Calculated properties

When rhombohedral scandium orthoaluminate (R3c) is calculated with DFT-PBE, the calculated max. energy gap near EF is 4.781 eV and the calculated energy gap between occupied and unoccupied states is 4.781 eV. We ran DFT-HSE06 on the alpha-quartz germanium(IV) oxide(0001) surface (slab thickness = 5.6 Å) and found that its calculated band gap is 3.61 eV. Measurements on bulk GeO2 (hexagonal, quartz type, P3121) find a band gap of 6.6 eV. We ran DFT-PBE on the Sn_As defect in orthorhombic cobalt monoarsenide (Pnma) (1-in-16 replacement) and found that its electronic DOS in a window of about ±0.4 eV centered on the Fermi energy is 0.569 states/eV per atom, its total spin moment ms of the cell is 3.41 μB and its highest spin magnetic moment among all atomic sites is 0.290 μB. We ran DFT (LDA) on CoIr3Ga12 (Amm2) and found that its calculated band gap is 0.00 eV. When a (100) thin film of vanadium(IV) oxide (≈11-Å-thick layer) is calculated with DFT-PBE, the electronic DOS in a window of about ±0.2 eV centered on the Fermi energy is 0.653 states/eV per atom. We ran DFT (LDA) on the (11-20) surface of ZrWC2 (P-6m2) (9.3 Å film) and found that its electronic DOS in a window of about ±0.2 eV centered on the Fermi energy is 0.548 states/eV per atom. We ran PW91 on 1T-TiSSe and found that its electronic DOS in a window of about ±0.2 eV centered on the Fermi energy is 0.227 states/eV per atom and its average vF is 3.499 10⁵ m/s. We ran r2SCAN+rVV10 on the Re_Mo defect in hexagonal ordered W0.5Mo0.5S2 (P-6m2) (1-in-4 replacement) (remark: doubtful: it includes the strain energy of another functional's geometry) and found that its energy of substitution is 2.04 eV. When the L12 Pd3Sc(111) surface (slab thickness = 4.6 Å) is calculated with DFT-PBEsol, the E_vac − EF is 4.57 eV. We ran revTPSS on a neutral W vacancy in TaW2C3 (P-6m2) (24-atom cell, from the pure elements) (remark: doubtful: it includes the strain energy of another functional's geometry) and found that its defect formation energy is 6.52 eV. When the Sc_W defect (next to 6 Se) in trigonal Mo2W2S3Se5 (P3m1) (1-in-6 replacement) is calculated with revPBE (remark: doubtful: it includes the strain energy of another functional's geometry), the energy of substitution is -0.61 eV. We ran DFT-PBE on the trigonal GeSiCSn(11-20) surface (P3m1) (slab thickness = 3.7 Å) and found that its specific surface energy is 0.69 J m⁻². We ran WC on the (110) surface of Cu (Fm-3m) (7.5 Å film) (remark: doubtful: it includes the strain energy of another functional's geometry) and found that its specific surface energy is 1.90 J m⁻². Experimentally, Cu (Fm-3m) has a mean surface energy of 1.78 J/m². We ran DFT-r2SCAN on the cubic TlAs(110) surface (F-43m) (slab thickness = 11.2 Å) and found that its IP is 4.80 eV. We ran rev-vdW-DF2 on CoRuGeSi (P4mm) and found that its electronic DOS in a window of about ±0.2 eV centered on the Fermi energy is 0.682 states/eV per atom and its average vF is 2.480 10⁵ m/s. When a 2D form of orthorhombic WSSe (Imm2) (2 ML) is calculated with PBE+D3(BJ), the electron affinity (EA) is 3.77 eV. We ran DFT-PBE on the neutral Ga_Be defect in trigonal Ti3GaBe2 (P-3m1) (supercell size: 36 atoms) and found that its electronic DOS in a window of about ±0.4 eV centered on the Fermi energy is 0.733 states/eV per atom. We ran DFT-PBEsol on the (001) surface of NbPt2 (Immm) (16.9 Å film) and found that its calculated band gap is 0.00 eV. When the rhombohedral NiCoGe2Si2(11-20) surface (R3m) (slab thickness = 7.8 Å) is calculated with DFT-r2SCAN, the electronic DOS in a window of about ±0.2 eV centered on the Fermi energy is 0.390 states/eV per atom. We ran DFT (LDA) on Mn substituting for Hf in C15 HfV2 (Fd-3m) (1 in 8) (remark: doubtful: it includes the strain energy of another functional's geometry) and found that its energy of substitution is 0.48 eV. When the orthorhombic copper diselenide(100) surface (Pnnm) (slab thickness = 12.5 Å) is calculated with DFT-PBEsol, the E_vac − EF is 5.03 eV. When a neutral Al vacancy (site 2 of 3) in LuAl3O6 (Cm) (30-atom cell, from the pure elements) is calculated with DFT-PBE, the defect formation energy is 11.74 eV. When the (10-10) surface of KAlMo2O8 (P-3m1) (9.7 Å film) is calculated with DFT-r2SCAN, the electron affinity (EA) is 5.84 eV. When the orthorhombic MoW2Si6(001) surface (C222) (slab thickness = 19.8 Å) is calculated with RPBE, the E_vac − EF is 4.04 eV.